First-principles data

rutile MgF2 in P42/mnm, No. 136, interstitial H by HSE -> dNN(H–F) at q = +1 1.11 Å, dNN(H–Mg) at q = -1 1.98 Å